crystal	system	functional	remark	segregation energy from an interstitial site in bulk HfO2 (negative if bound) (most stable site) [eV]
interstitial H at the (-111) twin boundary in monoclinic HfO2	charge +1, one solute atom per 1.32 nm²	DFT (r2SCAN)	not checked against measurements; no finite-size charge correction; the two grains differ in potential	-0.87